{"formula": "am-InGaZnO4", "case": "O atom (bonded to 1 In, 1 Ga and 1 Zn; 2.58 Å from the defect) at interstitial H (charge -1; as H on metal; nearest metals Zn at 1.6 Å, Ga at 1.8 Å, Ga at 2.7 Å, In at 3.1 Å and Ga at 3.3 Å)", "xc": "DFT (r2SCAN)", "remark": "such values missed their lab check; a learned potential made the glass; usually not the lowest form at this charge", "quadrupole coupling C_Q of ¹⁷O [MHz]": 4.71, "field-gradient asymmetry η": 0.48}
{"formula": "amorphous 2:1:2 indium-gallium-zinc oxide", "case": "O atom (bonded to 3 In and 1 Zn; 3.10 Å from the defect) at an O vacancy holding one H (charge +1; as H on metal; the missing O was bonded to 3 In; nearest metals In at 2.1 Å, In at 2.1 Å, In at 2.6 Å, In at 3.3 Å and Zn at 3.5 Å)", "xc": "DFT (r2SCAN)", "remark": "such values missed their lab check; a learned potential made the glass", "quadrupole coupling C_Q of ¹⁷O [MHz]": 2.02, "field-gradient asymmetry η": 0.36}
{"formula": "amorphous InGaO_x (In/Ga = 2/1)", "case": "O atom (bonded to 3 In at 2.08 to 2.12 Å), undefected host, quenched structure no. 1", "xc": "HSE06 on r2SCAN geometries", "remark": "such values missed their lab check; a learned potential made the glass", "quadrupole coupling C_Q of ¹⁷O [MHz]": 4.79}
{"formula": "amorphous 2:2:1 indium-gallium-zinc oxide", "case": "O atom (bonded to 1 In and 2 Ga; 2.86 Å from the defect) at interstitial H (charge +1; as a hydroxyl; nearest metals Ga at 2.3 Å, Ga at 2.5 Å, Ga at 2.5 Å, In at 2.6 Å and Zn at 3.0 Å)", "xc": "LAK on r2SCAN geometries", "remark": "such values missed their lab check; a learned potential made the glass", "quadrupole coupling C_Q of ¹⁷O [MHz]": 4.88}
{"formula": "amorphous InGaO_x (In/Ga = 1/5)", "case": "O atom (bonded to 2 In and 1 Ga; 3.55 Å from the defect) at interstitial H (charge +1; as a hydroxyl; nearest metals In at 2.4 Å, Ga at 2.5 Å, In at 2.6 Å, Ga at 3.0 Å and Ga at 3.4 Å)", "xc": "HSE06 on r2SCAN geometries", "remark": "such values missed their lab check; a learned potential made the glass", "quadrupole coupling C_Q of ¹⁷O [MHz]": 5.65}
{"formula": "amorphous InZnO_x (In/Zn = 5/1)", "case": "O atom (bonded to 4 In; to 3 In without the defect; 2.53 Å from the defect) at an O vacancy holding one H (charge +1; as H on metal; the missing O was bonded to 4 In; nearest metals In at 2.2 Å, In at 2.3 Å, In at 2.5 Å, In at 2.7 Å and Zn at 2.9 Å)", "xc": "DFT (r2SCAN)", "remark": "such values missed their lab check; a learned potential made the glass", "quadrupole coupling C_Q of ¹⁷O [MHz]": 3.07, "field-gradient asymmetry η": 0.46}
{"formula": "amorphous In-Ga oxide (In:Ga = 3:1)", "case": "O atom (bonded to 3 In and 1 Ga; 2.55 Å from the defect) at interstitial H (charge -1; as H on metal; nearest metals In at 1.8 Å, In at 2.0 Å, Ga at 2.4 Å, In at 2.9 Å and In at 3.5 Å)", "xc": "LAK on r2SCAN geometries", "remark": "such values missed their lab check; a learned potential made the glass; usually not the lowest form at this charge; includes a lasting rearrangement of the glass; the sign means little, as η is near 1", "quadrupole coupling C_Q of ¹⁷O [MHz]": -3.78}
{"formula": "amorphous 2:1:1 indium-gallium-zinc oxide", "case": "O atom (bonded to 2 In, 1 Ga and 1 Zn; to 1 In, 1 Ga and 1 Zn without the defect; 3.11 Å from the defect) at interstitial H (charge -1; as a hydroxyl; nearest metals In at 2.7 Å, In at 2.8 Å, In at 2.9 Å, Ga at 2.9 Å and Ga at 2.9 Å)", "xc": "LAK on r2SCAN geometries", "remark": "such values missed their lab check; a learned potential made the glass; metals trap two of the electrons, and in HSE06 such forms are almost never as stable as charge +1; includes a lasting rearrangement of the glass", "quadrupole coupling C_Q of ¹⁷O [MHz]": -2.27}
{"formula": "amorphous GaZnO_x (Ga/Zn = 1/2)", "case": "O atom (neighbours Ga at 1.81 Å (which has 4 O), Zn at 1.91 Å (4 O), Zn at 1.93 Å (4 O); 3.76 Å from the defect) at an O vacancy (charge 0; the missing O was bonded to 2 Ga and 1 Zn; nearest metals Ga at 1.6 Å, Ga at 1.6 Å, Zn at 2.9 Å, Zn at 3.4 Å and Zn at 3.4 Å)", "xc": "HSE06 on r2SCAN geometries", "remark": "such values missed their lab check; a learned potential made the glass; includes a lasting rearrangement of the glass", "quadrupole coupling C_Q of ¹⁷O [MHz]": 5.86, "field-gradient asymmetry η": 0.22}
{"formula": "amorphous 1:4:1 indium-gallium-zinc oxide", "case": "O atom (bonded to 2 In and 1 Ga at 1.85 to 2.17 Å), undefected host, quenched structure no. 1", "xc": "HSE06 on r2SCAN geometries", "remark": "such values missed their lab check; a learned potential made the glass", "quadrupole coupling C_Q of ¹⁷O [MHz]": 6.11}
{"formula": "amorphous InZnO_x (In/Zn = 1/3)", "case": "O atom (bonded to 4 Zn; 2.89 Å from the defect) at an O vacancy holding one H (charge +1; as H on metal; the missing O was bonded to 1 In and 3 Zn; nearest metals In at 1.9 Å, Zn at 2.0 Å, Zn at 2.0 Å, Zn at 2.3 Å and Zn at 3.4 Å)", "xc": "DFT (r2SCAN)", "remark": "such values missed their lab check; a learned potential made the glass; includes a lasting rearrangement of the glass", "quadrupole coupling C_Q of ¹⁷O [MHz]": 2.45, "field-gradient asymmetry η": 0.56}
{"formula": "am-Ga2O3", "case": "O atom (bonded to 3 Ga; 3.19 Å from the defect) at an O vacancy holding one H (charge -1; as H on metal; the missing O was bonded to 3 Ga; nearest metals Ga at 1.6 Å, Ga at 1.9 Å, Ga at 2.4 Å, Ga at 3.2 Å and Ga at 3.5 Å)", "xc": "LAK on r2SCAN geometries", "remark": "such values missed their lab check; a learned potential made the glass; metals trap two of the electrons, and in HSE06 such forms are almost never as stable as charge +1", "quadrupole coupling C_Q of ¹⁷O [MHz]": 5.02}
{"formula": "amorphous 3:1:1 indium-gallium-zinc oxide", "case": "O atom (bonded to 2 In, 1 Ga and 1 Zn; 2.24 Å from the defect) at an O vacancy (charge +2; the missing O was bonded to 2 In and 2 Zn; nearest metals Zn at 2.2 Å, In at 2.4 Å, In at 2.5 Å, Zn at 2.7 Å and Ga at 3.4 Å)", "xc": "LAK on r2SCAN geometries", "remark": "such values missed their lab check; a learned potential made the glass", "quadrupole coupling C_Q of ¹⁷O [MHz]": -3.22}
{"formula": "amorphous In-Ga-Zn oxide (In:Ga:Zn = 5:1:6)", "case": "O atom (bonded to 2 In and 2 Zn; 3.94 Å from the defect) at interstitial H (charge -1; as H on metal; nearest metals In at 1.9 Å, Zn at 1.9 Å, Zn at 2.4 Å, In at 2.5 Å and Ga at 3.2 Å)", "xc": "HSE06 on r2SCAN geometries", "remark": "such values missed their lab check; a learned potential made the glass; usually not the lowest form at this charge", "quadrupole coupling C_Q of ¹⁷O [MHz]": -3.19}
{"formula": "amorphous 3:2:1 indium-gallium-zinc oxide", "case": "O atom (neighbours Ga at 1.82 Å (which has 4 O), Zn at 2.05 Å (4 O), Zn at 2.12 Å (5 O), In at 2.18 Å (5 O); 2.57 Å from the defect) at an O vacancy (charge 0; the missing O was bonded to 2 In and 1 Ga; nearest metals In at 1.7 Å, In at 1.8 Å, Ga at 2.4 Å, In at 3.0 Å and Ga at 3.4 Å)", "xc": "LAK on r2SCAN geometries", "remark": "such values missed their lab check; a learned potential made the glass; the sign means little, as η is near 1", "quadrupole coupling C_Q of ¹⁷O [MHz]": -2.34, "field-gradient asymmetry η": 0.92}
{"formula": "amorphous In-Zn oxide (In:Zn = 1:1)", "case": "O atom (bonded to 3 In and 1 Zn at 2.11 to 2.27 Å), defect-free, quenched sample 3", "xc": "DFT (r2SCAN)", "remark": "such values missed their lab check; a learned potential made the glass", "quadrupole coupling C_Q of ¹⁷O [MHz]": -2.78, "field-gradient asymmetry η": 0.50}
{"formula": "amorphous GaZnO_x (Ga/Zn = 1/5)", "case": "O atom (bonded to 3 Zn at 1.84 to 1.93 Å), undefected host, quenched structure no. 2", "xc": "HSE06 on r2SCAN geometries", "remark": "such values missed their lab check; a learned potential made the glass", "quadrupole coupling C_Q of ¹⁷O [MHz]": 4.63}